compound & system & theory & remark & result \\
\hline
oxygen vacancy near the a-HfO$_{2}$/a-SiO$_{2}$ interface & 0.8 Å into the amorphous SiO2 from interface 1, total charge 0, reaction: the O vacancy + H2 → 2 H on its cations & r²SCAN+rVV10 & one path at one site in one model; the bonds that change differ from those named; may include a change elsewhere in the stack; not checked against measurements & E$_{a}$ (forward) 2.71 eV; reverse reaction barrier 1.91 eV; ΔE = E$_{final}$ − E$_{initial}$ 0.81 eV \\
near-interface Si dangling bond with three C neighbours in SiO$_{2}$ on the polar 4H-SiC surfaces & 0.8 Å into the 4H-SiC from interface 1, the Si face, (0001), of 4H-SiC against SiO2, total charge 0, reaction: Si• + H2 → Si-H + H & r2SCAN & one path at one site in one model; the released atom ends up bonded, not free; the same calculation in HSE06 missed its lab check & E$_{a}$ (forward) 0.87 eV; reverse reaction barrier 2.08 eV; ΔE = E$_{final}$ − E$_{initial}$ -1.21 eV \\
near-interface trivalent silicon (two N back bonds, one O back bond), Si$_{4}$O$_{5}$N$_{2}$ on Si(001) & 4.1 Å into the amorphous Si4O5N2 from interface 1, total charge 0, reaction: Si-F + H2O → Si-OH + HF & HSE06 & one path at one site in one model; an end point may not be fully relaxed; not checked against measurements & E$_{a}$ (forward) 1.72 eV \\
threefold-coordinated Si atom bonded to two Si and one O, close to the Al$_{2}$O$_{3}$/Si(001) interface & 0.6 Å into the Si from interface 2, the lower (001) face of Si against Al2O3, total charge +1, reaction: Si-H + H in a bond of the channel → bare Si + H2 & r2SCAN & one path at one site in one model; the same calculation in HSE06 missed its lab check & E$_{a}$ (forward) 0.99 eV; reverse reaction barrier 0.86 eV; ΔE = E$_{final}$ − E$_{initial}$ 0.13 eV \\
a regular O atom near the interface of amorphous HfO2 on amorphous InGa3Zn2O8 & 6.3 Å into the amorphous InGa3Zn2O8 from interface 1, total charge +1, reaction: O-H → H on another O, sought towards the channel's middle & HSE06 & one path at one site in one model; not checked against measurements & E$_{a}$ (forward) 0.06 eV; reverse reaction barrier 0.05 eV; ΔE = E$_{final}$ − E$_{initial}$ 0.01 eV \\
normal O site near the interface of an amorphous Al$_{2}$O$_{3}$ film on amorphous InGaZnO$_{4}$ & 0.2 Å into the amorphous InGaZnO4 from interface 1, total charge +1, reaction: O-H → H on another O, sought towards the channel's middle & r2SCAN & one path at one site in one model; not checked against measurements & E$_{a}$ (forward) 0.11 eV; reverse reaction barrier 0.32 eV; ΔE = E$_{final}$ − E$_{initial}$ -0.21 eV \\
an O vacancy near the interface of amorphous Al2O3 on amorphous In3GaZn2O8 & 1.3 Å into the amorphous In3GaZn2O8 from interface 1, total charge 0, reaction: the O vacancy + H2 → 2 H on its cations & RPBE & one path at one site in one model; not checked against measurements & E$_{a}$ (forward) 0.67 eV; reverse reaction barrier 1.03 eV; ΔE = E$_{final}$ − E$_{initial}$ -0.37 eV \\
silicon dangling bond with back bonds to two silicon atoms and one oxygen atom near the interface of HfO$_{2}$/nitrided SiO$_{2}$ on (001) silicon & 0.4 Å into the Si from interface 4, the lower (001) face of Si against SiO2, total charge 0, reaction: Si• + H2 → Si-H + H & HSE06 & one path at one site in one model; the released atom ends up bonded, not free; more than one step, with one saddle converged; this method missed its lab check & E$_{a}$ (forward) 0.97 eV \\
trivalent silicon center bonded to one Si and two O atoms near the interface in SiO$_{2}$-covered Si$_{0.75}$Ge$_{0.25}$(110) strained to match Si & 1.4 Å into the amorphous SiO2 from interface 1, total charge 0, reaction: Si-H → bare Si + H in a nearby bond & HSE06 & one path at one site in one model; the bonds that change differ from those named; a lower spin state wasn't relaxed; this method missed its lab check & E$_{a}$ (forward) 3.13 eV; reverse reaction barrier 0.69 eV \\
O vacancy near the interface of Hf$_{0.5}$Zr$_{0.5}$O$_{2}$/SiO$_{2}$ on Si(001) & 0.1 Å into the amorphous Hf0.5Zr0.5O2 from interface 2, the first interface of SiO2 with Hf0.5Zr0.5O2, total charge 0, reaction: the O vacancy + H2 → 2 H on its cations & RPBE & one path at one site in one model; not checked against measurements & E$_{a}$ (forward) 0.14 eV; reverse reaction barrier 1.51 eV; ΔE = E$_{final}$ − E$_{initial}$ -1.36 eV \\
oxygen vacancy near the a-Al$_{2}$O$_{3}$/a-InGa$_{3}$Zn$_{2}$O$_{8}$ interface & 0.8 Å into the amorphous InGa3Zn2O8 from interface 2, total charge +2, reaction: H in the O vacancy + H on a nearby anion → the vacancy + H2 & HSE06 & one path at one site in one model; the reactants have a lower arrangement; not checked against measurements & E$_{a}$ (forward) 0.65 eV; ΔE = E$_{final}$ − E$_{initial}$ -0.55 eV \\
normal O site near the interface of an amorphous HfO$_{2}$ film on amorphous InGaZnO$_{4}$ & 5.7 Å into the amorphous HfO2 from interface 1, total charge +1, reaction: O-H → H on another O, sought towards the channel's middle & HSE06 & one path at one site in one model; an end point may not be fully relaxed; not checked against measurements & E$_{a}$ (forward) 0.61 eV \\
Si$_{2}$N$_{2}$O layer on Si(001) & Si dangling bond (backed by three Si, a centre of the Pb family) near the interface, 0.8 Å into the Si from interface 1, total charge 0, reaction: Si-H + HF → Si-F + H2 & r2SCAN & one path at one site in one model; an end point may not be fully relaxed; not checked against measurements & E$_{a}$ (forward) 0.33 eV; reverse reaction barrier 1.24 eV; ΔE = E$_{final}$ − E$_{initial}$ -0.91 eV \\
an As dangling bond (backed by one As, one Ga and one In) near the interface of Al2O3 on As-terminated In0.5Ga0.5As(001) & 1.4 Å into the In0.5Ga0.5As from interface 2, the lower As-terminated (001) face of In0.5Ga0.5As against Al2O3, total charge 0, reaction: among the atoms of As• + HF, a step that breaks As-H and forms As-H & r2SCAN & one path at one site in one model; a more direct path may be much lower; more than one step, with one saddle converged; not checked against measurements & E$_{a}$ (forward) 1.99 eV \\
oxygen vacancy near the a-HfO$_{2}$/a-In$_{3}$GaZn$_{2}$O$_{8}$ interface & 1.2 Å into the amorphous In3GaZn2O8 from interface 1, total charge +2, reaction: H in the O vacancy + H on a nearby anion → the vacancy + H2 & r2SCAN & one path at one site in one model; the H2 is bound to the site; not checked against measurements & E$_{a}$ (forward) 2.41 eV; reverse reaction barrier 0.04 eV; ΔE = E$_{final}$ − E$_{initial}$ 2.37 eV \\
Si_db (back-bonded to three O) near the interface of a nitrided SiO$_{2}$ film on a Si(001) substrate & 5.8 Å into the amorphous SiO2 from interface 1, total charge 0, reaction: Si-H → bare Si + H on a nearby anion & HSE06 & one path at one site in one model; this method missed its lab check & E$_{a}$ (forward) 3.64 eV; reverse reaction barrier 1.19 eV; ΔE = E$_{final}$ − E$_{initial}$ 2.46 eV \\
oxygen vacancy near the a-Al$_{2}$O$_{3}$/a-InGaZn$_{4}$O$_{7}$ interface & 2.6 Å into the amorphous InGaZn4O7 from interface 2, total charge 0, reaction: the O vacancy + H2 → 2 H on its cations & HSE06 & one path at one site in one model; the start differs between HSE06 and r2SCAN; not checked against measurements & E$_{a}$ (forward) 1.12 eV; ΔE = E$_{final}$ − E$_{initial}$ -0.20 eV \\
Ga DB backed by three N atoms near the GaN(1-100)/Si$_{3}$N$_{4}$ interface & 0.7 Å into the GaN from interface 1, total charge 0, reaction: Ga• + H2 → Ga-H + H & HISS & one path at one site in one model; a doubtful saddle; no saddle lies above both ends; not checked against measurements & E$_{a}$ (forward) 1.07 eV \\
threefold-coordinated Si atom bonded to two Si and one O, close to the HfO$_{2}$/Si(001) interface & 0.4 Å into the Si from interface 1, the upper (001) face of Si against HfO2, total charge 0, reaction: Si• + HF → Si-F + H & HSE06 & one path at one site in one model; the released atom ends up bonded, not free; an end point may not be fully relaxed; more than one step, with one saddle converged; the path dips below its start; the reactants have a lower arrangement; not checked against measurements & E$_{a}$ (forward) 0.24 eV \\
oxygen vacancy near the a-HfO$_{2}$/a-In$_{2}$O$_{3}$ interface & 1.0 Å into the amorphous HfO2 from interface 1, total charge +1, reaction: H in the O vacancy → the vacancy + H on a nearby anion & HSE06 & one path at one site in one model; not checked against measurements & E$_{a}$ (forward) 1.59 eV; reverse reaction barrier 1.71 eV; ΔE = E$_{final}$ − E$_{initial}$ -0.13 eV \\
a regular Si-O bond near the interface of orthorhombic Hf0.5Zr0.5O2(100) on amorphous SiO2 & 0.6 Å into the amorphous SiO2 from interface 1, total charge 0, reaction: among the atoms of Si-O + H2O, a step that breaks Hf-O, Hf-O and O-H and forms Hf-O and O-H & r²SCAN+rVV10 & one path at one site in one model; a more direct path may be much lower; not checked against measurements & E$_{a}$ (forward) 1.83 eV; reverse reaction barrier 0.34 eV \\
oxygen vacancy near the a-SiO$_{2}$/a-InGaZnO$_{4}$ interface & 0.7 Å into the amorphous InGaZnO4 from interface 2, total charge +2, reaction: H in the O vacancy + H on a nearby anion → the vacancy + H2 & r2SCAN & one path at one site in one model; may include a change elsewhere in the stack; not checked against measurements & E$_{a}$ (forward) 1.60 eV; reverse reaction barrier 0.57 eV; ΔE = E$_{final}$ − E$_{initial}$ 1.04 eV \\
an N dangling bond (backed by two Al and one Ga) near the interface of SiO2 on the polar faces of Al0.25Ga0.75N & 0.8 Å into the Al0.25Ga0.75N from interface 2, the N face, (000-1), of Al0.25Ga0.75N against SiO2, total charge 0, reaction: N• + H2 → N-H + H & RPBE & one path at one site in one model; not checked against measurements & E$_{a}$ (forward) 0.00 eV; reverse reaction barrier 0.40 eV; ΔE = E$_{final}$ − E$_{initial}$ -0.40 eV \\
threefold-coordinated Si atom bonded to two Ge and one Si close to the interface between a HfO$_{2}$/SiO$_{2}$ bilayer and Si$_{0.75}$Ge$_{0.25}$(001) epitaxially strained to Si & 0.6 Å into the Si0.75Ge0.25 from interface 4, the lower (001) face of Si0.75Ge0.25 against SiO2, total charge 0, reaction: Si• + H2 → Si-H + H & r²SCAN+rVV10 & one path at one site in one model; the released atom ends up bonded, not free; an end point may not be fully relaxed; the same calculation in HSE06 missed its lab check & E$_{a}$ (forward) 0.98 eV \\